Formula & System & Theory & Remark & Adsorption energy for molecular (undissociated) adsorption, negative if favorable [eV] \\
\hline
Cl- and NH-capped β-Si$_{3}$N$_{4}$(0001) (6.0 and 6.0 sites/nm², respectively) & Mo(CO)6 adsorbed, 1.50 nm² cell & rev-vdW-DF2//r2SCAN+rVV10 & not checked against measurements & -0.32 \\
amorphous Al2O3 with 7.2 OH per nm² & tricarbonyl(trimethylenemethane)ruthenium adsorbed, 1.11 nm² cell & ωB97M-V//r2SCAN+rVV10 & not checked against measurements; one patch of a glass that a learned potential made; the slab has a lower form & -0.81 \\
amorphous SiO$_{2}$ surface with an OH density of 4.1 nm⁻² & MoO2Br2 adsorbed, 1.45 nm² cell & HSE06-D3(BJ)//r2SCAN+rVV10 & not checked against measurements; one patch of a glass that a learned potential made; the slab has a lower form & -1.15 \\
bare tungsten(110) & 3-hexyne adsorbed, 1.13 nm² cell & RPBE//r2SCAN+rVV10 & not checked against measurements & -2.97 \\
bare copper(111) & tricarbonyl(trimethylenemethane)ruthenium adsorbed on a full inhibitor layer of ethanol (bound by EtOH → C2H5O* + ½ H2; 4.7 per nm²), less one molecule per cell,, 1.48 nm² cell & rev-vdW-DF2//r2SCAN+rVV10 & not checked against measurements; the inhibitors move aside, over an unknown barrier & -0.46 \\
bare molybdenum(110) & tricarbonyl(1,3-cyclohexadiene)ruthenium adsorbed, 1.12 nm² cell & r2SCAN+rVV10 & - & -5.62 \\
clean TiN(100) surface & (2,4-dimethylpentadienyl)(ethylcyclopentadienyl)ruthenium adsorbed, 1.16 nm² cell & optB88-vdW//r2SCAN+rVV10 & not checked against measurements & -1.20 \\
hydroxylated m-ZrO$_{2}$(-111) surface (4.5 bridging OH/nm²) & (1-ethyl-1,4-cyclohexadiene)(ethylbenzene)ruthenium adsorbed, 1.33 nm² cell & r2SCAN+rVV10 & not checked against measurements & -1.13 \\
bare cobalt(0001) & H2 adsorbed on a full inhibitor layer of bis(dimethylamino)dimethylsilane (bound by SiMe2(NMe2)2 → SiC6H17N2* + ½ H2; 0.7 per nm²), 1.47 nm² cell & rev-vdW-DF2//r2SCAN+rVV10 & r2SCAN+rVV10 missed its lab check on layers' densities and losses; includes a rearrangement of the surface & -0.12 \\
bare Ru(0001) & tricarbonyl(trimethylenemethane)ruthenium adsorbed on a full inhibitor layer of trimethoxy(propyl)silane (bound by Si(nPr)(OMe)3 → SiC6H15O3* + ½ H2; 1.9 per nm²), 1.57 nm² cell & rev-vdW-DF2//r2SCAN+rVV10 & not checked against measurements & -0.41 \\
bare (100)-oriented Ge surface reconstructed into a p(2×2) pattern of tilted dimers & AsH3 adsorbed, 1.28 nm² cell & rev-vdW-DF2//r2SCAN+rVV10 & this method missed its lab check on desorption & -0.62 \\
amorphous HfO$_{2}$ surface with an OH density of 6.7 nm⁻² & methoxo(methyl)bis(methylcyclopentadienyl)hafnium adsorbed on a full inhibitor layer of aniline (bound by aniline + OH* → C6H6N* + H2O; 4.2 per nm²), less one molecule per cell,, 1.19 nm² cell & optB88-vdW//r2SCAN+rVV10 & not checked against measurements; one patch of a glass that a learned potential made & -1.13 \\